DFT results

HF-assisted hydrolysis of the Si–F bond in Si(OH)₂F-F in aqueous solution, 1 M etchant, 3 more waters treated explicitly, associative channel / r²SCAN-D4/SMD//B3LYP-D4 (remark: this method missed its lab check) / relative Gibbs energy of the pre-reactive complex (25 °C, separated reactants as zero) 7.4 kJ mol⁻¹ / ΔG at 25 °C from the separated reactants to the first transition state (Si–O bond formation with hydrogen transfer) 30.1 kJ mol⁻¹ / ΔG(separated reactants → intermediate adduct) at 25 °C 20.2 kJ mol⁻¹ / ΔG(separated reactants → TS2) for Si–F bond cleavage with 4 transfers of H at 25 °C 47.5 kJ mol⁻¹ / ΔGPC relative to isolated reactants (T = 25 °C) 24.8 kJ mol⁻¹
aqueous-phase peracetic acid oxidation of the Si-Ge bond in a SiH₂(OH)-Ge(SiH₃)₃ cluster representing SiGe, 1 M etchant, +3 explicit H2O, multi-step oxidation / r²SCAN-D4/SMD//B3LYP-D4 (remark: this method missed its lab check) / relative Gibbs energy of the pre-reactive complex (25 °C, separated reactants as zero) 14.1 kJ mol⁻¹ / ΔG(separated reactants → intermediate adduct) at 25 °C 48.3 kJ mol⁻¹ / ΔG(isolated reactants → TS2) at 25 °C (Ge-O forms while Si-Ge and O-O break in TS2) 39.4 kJ mol⁻¹ / ΔGPC relative to isolated reactants (T = 25 °C) -406.2 kJ mol⁻¹
HF₂⁻-induced Si–N bond scission at the Si(OH)₂-NH unit of the silicon nitride model ring Si(OH)₂NH(SiH₂NH) in water, 1 M etchant, 3 more waters treated explicitly, associative channel / LC-ωPBE-D3(BJ)/SMD//B3LYP-D4 (remark: this method missed its lab check) / relative Gibbs energy of the pre-reactive complex (25 °C, separated reactants as zero) 22.4 kJ mol⁻¹ / relative Gibbs energy of TS1 (Si-F formation, 25 °C, separated reactants taken as zero) 44.1 kJ mol⁻¹ / ΔG(separated reactants → intermediate adduct) at 25 °C -62.8 kJ mol⁻¹ / relative free energy of TS2 at 25 °C (Si-N cleavage, separated reactants taken as zero) -46.9 kJ mol⁻¹ / ΔGPC relative to isolated reactants (T = 25 °C) -101.8 kJ mol⁻¹
the aqueous cleavage of the Si-O bond of Si(CH2Cl)(OH)2-OSiH3 (a cluster model of a low-k film or a silane's monolayer) by acid hydrolysis with H3O⁺, 3 further explicit waters, etchant at 1 mol/L, associative path / r²SCAN-D4/SMD//B3LYP-D4 (remark: this method missed its lab check; probably too high, as the hydronium must stay beside the bond) / relative Gibbs energy of the pre-reactive complex (25 °C, separated reactants as zero) 31.0 kJ mol⁻¹ / ΔG(separated reactants → intermediate adduct) at 25 °C 88.7 kJ mol⁻¹ / ΔG_TS2 (Si-O breaking + H transfer, T = 25 °C, relative to the free reactants) 88.1 kJ mol⁻¹ / ΔGPC relative to isolated reactants (T = 25 °C) 48.8 kJ mol⁻¹